Computed values

gaseous PbCl3⁺, singlet, cation of: lead trichloride; ωB97X-D3(BJ); center-to-ligand Pb-Cl separation 2.296 Å; angle between two Pb–Cl bonds 120 deg